Calculated properties

BaCd2 (Imma) by HSE06 hybrid DFT → bulk elastic modulus 27 GPa
C10H8BrNO2S (P-1) by rVV10 → bulk elastic modulus 12 GPa
Sn3GeO8 (C222) by rigid-ion Morse (force field) → bulk elastic modulus 182 GPa
Sr2PtAuAl12 (I4/mmm) by PET-OMAD-S (machine-learned potential) → bulk elastic modulus 70 GPa